Calculated properties

Formula  System  Functional  Enthalpy of mixing from the two-dimensional end members InTe and InS of the same structure type [meV atom⁻¹]
In2TeS  sheet  PBE  16.68